Simulation summary

We ran HSE06 on r2SCAN geometries on an In atom (bonded to 7 O; to 6 O without the defect; 3.65 Å from the defect) at an O vacancy (charge 0; the missing O was bonded to 2 Ga and 1 Zn; nearest metals Ga at 1.4 Å, Zn at 1.4 Å, Ga at 2.1 Å, Zn at 3.5 Å and Zn at 3.6 Å) in melt-quenched amorphous InGaZnO4 (quench rate 3 K/ps) (remark: such values missed their lab check, which had only other elements; a learned potential made the glass) and found that its ¹¹⁵In nuclear quadrupole coupling constant (C_Q) is -77 MHz.

We ran HSE06 on r2SCAN geometries on an In atom (bonded to 5 O; 3.03 Å from the defect) at interstitial H (charge -1; as H on metal; nearest metals Zn at 1.7 Å, Ga at 1.9 Å, Zn at 2.6 Å, Ga at 2.9 Å and In at 3.0 Å) in amorphous In-Ga-Zn-O (In:Ga:Zn = 1:2:1) (remark: such values missed their lab check, which had only other elements; a learned potential made the glass; usually not the lowest form at this charge; includes a lasting rearrangement of the glass) and found that its ¹¹⁵In nuclear quadrupole coupling constant (C_Q) is -293 MHz.

We ran LAK on r2SCAN geometries on an In atom (bonded to 6 O; 3.54 Å from the defect) at an O vacancy (charge 0; the missing O was bonded to 3 In and 1 Ga; nearest metals In at 1.7 Å, Ga at 1.7 Å, In at 2.6 Å, In at 2.8 Å and In at 3.5 Å) in amorphous In-Ga-Zn-O (In:Ga:Zn = 3:1:1) (remark: such values missed their lab check, which had only other elements; a learned potential made the glass) and found that its ¹¹⁵In nuclear quadrupole coupling constant (C_Q) is -146 MHz.

When an In atom (bonded to 5 O; to 4 O without the defect; 2.93 Å from the defect) at interstitial H (charge +1; as a hydroxyl; nearest metals Zn at 2.3 Å, In at 2.6 Å, In at 2.7 Å, In at 2.9 Å and In at 2.9 Å) in amorphous In-Ga-Zn-O (In:Ga:Zn = 2:1:1) is calculated with HSE06 on r2SCAN geometries (remark: such values missed their lab check, which had only other elements; a learned potential made the glass; the sign means little, as η is near 1), the ¹¹⁵In nuclear quadrupole coupling constant (C_Q) is -347 MHz.

We ran r2SCAN on an In atom (bonded to 5 O at 2.06 to 2.17 Å) in amorphous In2O3 (a-In2O3) (quenched sample no. 1, free of defects) (remark: such values missed their lab check, which had only other elements; a learned potential made the glass; the sign means little, as η is near 1) and found that its ¹¹⁵In nuclear quadrupole coupling constant (C_Q) is 122 MHz and its EFG asymmetry parameter η is 0.97.

We ran LAK on r2SCAN geometries on an In atom (bonded to 5 O at 2.03 to 2.28 Å) in amorphous In-Ga-Zn-O (In:Ga:Zn = 2:1:2) (quenched sample no. 4, free of defects) (remark: such values missed their lab check, which had only other elements; a learned potential made the glass) and found that its ¹¹⁵In nuclear quadrupole coupling constant (C_Q) is -367 MHz.

When an In atom (bonded to 6 O; 3.90 Å from the defect) at an O vacancy holding one H (charge +1; as H on metal; the missing O was bonded to 2 In, 1 Ga and 1 Zn; nearest metals Ga at 2.0 Å, Zn at 2.2 Å, In at 2.4 Å, In at 2.6 Å and In at 2.8 Å) in amorphous In-Ga-Zn oxide (In:Ga:Zn = 4:1:1) is calculated with LAK on r2SCAN geometries (remark: such values missed their lab check, which had only other elements; a learned potential made the glass), the ¹¹⁵In nuclear quadrupole coupling constant (C_Q) is 183 MHz.

We ran LAK on r2SCAN geometries on an In atom (neighbours O at 2.06, 2.10, 2.11, 2.14 and 2.17 Å; nearest metal Zn at 3.03 Å; 2.34 Å from the defect) at an O vacancy (charge +2; the missing O was bonded to 4 In; nearest metals In at 2.3 Å, In at 2.3 Å, In at 2.3 Å, In at 2.5 Å and In at 3.3 Å) in a-In-Zn-O (cation ratio In:Zn = 1:1) (remark: such values missed their lab check, which had only other elements; a learned potential made the glass; the structure isn't a minimum in HSE06; includes a lasting rearrangement of the glass) and found that its ¹¹⁵In nuclear quadrupole coupling constant (C_Q) is 208 MHz and its EFG asymmetry parameter η is 0.42.